When thortveitite-type In$_2$Si$_2$O$_7$ (+3% biaxial strain parallel to (100), zero out-of-plane strain) is calculated with LDA (remark: doubtful), the hole effective mass (harmonic mean over directions) is 2.023 mₑ and the E$_{strained}$ − E$_{unstrained}$ is 22.38 meV/atom.

When ZnPbSSe (P3m1) is calculated with PBEsol (remark: doubtful), the hole effective mass (harmonic mean over directions) is 0.556 mₑ.

We ran LAK on Na$_2$HfMoO$_6$ (R3) (remark: doubtful) and found that its hole effective mass (harmonic mean over directions) is 3.889 mₑ.

When PbCaHf$_2$O$_6$ (P4/mmm) is calculated with PBE (remark: doubtful), the hole effective mass (harmonic mean over directions) is 1.483 mₑ.

When In$_4$GaAlP$_6$ (Cm) (uniaxial strain ∥ [100]: +1.5%) is calculated with PBEsol, the hole effective mass (harmonic mean over directions) is 0.168 mₑ, the E$_{strained}$ − E$_{unstrained}$ is 1.107 meV/atom and the tension-positive uniaxial stress is 1.076 GPa.

We ran r2SCAN on ZrGeO$_4$ (I$\bar{4}$m2) (remark: doubtful) and found that its hole effective mass (harmonic mean over directions) is 4.726 mₑ.

When GaAlO$_3$ (Cm) ((100) in-plane biaxial strain of +3%) is calculated with WC, the hole effective mass (harmonic mean over directions) is 3.593 mₑ.

When Zn$_5$S$_2$Se$_2$Te (I$\bar{4}$m2) is calculated with r2SCAN (remark: doubtful), the hole effective mass (harmonic mean over directions) is 0.352 mₑ.

We ran PBE+D3 on In2GaAl3N6 (Cm) (+4.5% shear strain between [100] and [010]) (remark: doubtful) and found that its hole effective mass (harmonic mean over directions) is 1.144 mₑ.

We ran LDA on HfZrNi$_2$Sn$_2$ (R3m) (uniaxial strain ∥ [0001]: -2%) and found that its hole effective mass (harmonic mean over directions) is 0.568 mₑ, its E$_{strained}$ − E$_{unstrained}$ is 4.782 meV/atom and its tension-positive uniaxial stress is -4.188 GPa.

We ran PBE+D3 on K3Na3Cu6As4 (Cm) (-1.5% biaxial strain in the (001) plane) and found that its hole effective mass (harmonic mean over directions) is 0.433 mₑ.

We ran r2SCAN on TaIrO$_4$ (P2$_1$/c) (at 15 GPa) (remark: doubtful) and found that its hole effective mass (harmonic mean over directions) is 1.110 mₑ.

We ran PBE+D3(BJ) on WMoSSe$_3$ (P3m1) ((0001) in-plane biaxial strain of -3%) and found that its hole effective mass (harmonic mean over directions) is 1.342 mₑ, its E$_{strained}$ − E$_{unstrained}$ is 28.20 meV/atom and its mean in-plane stress σ$_∥$ (positive = tensile) is -8.157 GPa.

When monoclinic InGaAl2O6 (Cm) ((010) biaxial strain, ε∥ = +3%, ε⊥ = 0) is calculated with LDA, the hole effective mass (harmonic mean over directions) is 3.073 mₑ.

We ran revPBE on tetragonal HfO$_2$ ((100) in-plane biaxial strain of -3.6%) (remark: doubtful) and found that its hole effective mass (harmonic mean over directions) is 1.377 mₑ.

We ran PBE on ordered Ga$_{0.75}$Al$_{0.25}$P (Pmm2) (uniaxial strain ∥ [001]: -2%) and found that its hole effective mass (harmonic mean over directions) is 0.243 mₑ, its E$_{strained}$ − E$_{unstrained}$ is 2.478 meV/atom and its tension-positive uniaxial stress is -1.793 GPa.

We ran GLLB-SC on chalcopyrite NaPN$_2$ (remark: doubtful) and found that its hole effective mass (harmonic mean over directions) is 1.805 mₑ.

When cubic Cs3Sb (Fm-3m) (-2% uniaxial strain along [110]) is calculated with r2SCAN (remark: doubtful), the hole effective mass (harmonic mean over directions) is 0.749 mₑ.

We ran WC on Y2NBr3 (Ibam) (at 3 GPa) and found that its hole effective mass (harmonic mean over directions) is 0.608 mₑ.

When MgZn$_2$O$_3$ (Cm) (+2% biaxial strain parallel to (001), zero out-of-plane strain) is calculated with LDA, the hole effective mass (harmonic mean over directions) is 0.684 mₑ.

When HfZrSi$_2$O$_8$ (I$\bar{4}$) (uniaxial strain ∥ [001]: +1%) is calculated with PBEsol, the hole effective mass (harmonic mean over directions) is 1.480 mₑ, the E$_{strained}$ − E$_{unstrained}$ is 0.734 meV/atom and the tension-positive uniaxial stress is 2.638 GPa.

When K$_3$InCl$_6$ (Fm$\bar{3}$m) (at 4.5 GPa) is calculated with PBEsol (remark: doubtful), the hole effective mass (harmonic mean over directions) is 1.621 mₑ.

When hexagonal InGaO$_3$ (+2% biaxial strain parallel to (0001), zero out-of-plane strain) is calculated with rev-vdW-DF2, the hole effective mass (harmonic mean over directions) is 1.565 mₑ.

We ran PBE on Na4GeCS6 (Cm) and found that its hole effective mass (harmonic mean over directions) is 2.898 mₑ.

We ran PBEsol on PbSc2ZrO6 (R32) and found that its hole effective mass (harmonic mean over directions) is 2.948 mₑ.

When ScIn$_2$BN$_4$ (Pm) is calculated with PBE, the hole effective mass (harmonic mean over directions) is 0.826 mₑ.

We ran PBE on Be$_2$C (Fm$\bar{3}$m) and found that its hole effective mass (harmonic mean over directions) is 0.299 mₑ.

When TiSiO$_4$ (Cmmm) is calculated with PBE, the hole effective mass (harmonic mean over directions) is 1.899 mₑ, the G$_{VRH}$ is 144.5 GPa, the Young's modulus (Voigt–Reuss–Hill average) is 359.9 GPa, the Voigt-Reuss-Hill Poisson ratio ν$_{VRH}$ is 0.245 and the longitudinal wave velocity of the polycrystalline aggregate is 10.17 km/s.

We ran r2SCAN on Sc3YB2N6 (Cm) and found that its hole effective mass (harmonic mean over directions) is 1.512 mₑ.

When a free-standing 2D crystal of BiScSTe$_2$ (+2% equibiaxial in-plane strain) is calculated with PBEsol, the hole effective mass (harmonic mean over directions) is 0.362 mₑ, the E$_{strained}$ − E$_{unstrained}$ is 4.691 meV/atom and the mean in-plane stress (σ$_{xx}$ + σ$_{yy}$)/2 (negative in compression) is 1.564 N/m.

We ran PBEsol on TaSbO$_5$ (I4mm) (remark: doubtful) and found that its hole effective mass (harmonic mean over directions) is 1.438 mₑ.

We ran PBE+D3(BJ) on Al$_4$Te$_2$SeS (P3m1) (uniaxial strain ∥ [1$\bar{1}$00]: +1%) and found that its hole effective mass (harmonic mean over directions) is 0.375 mₑ, its E$_{strained}$ − E$_{unstrained}$ is 0.594 meV/atom and its tension-positive uniaxial stress is 0.750 GPa.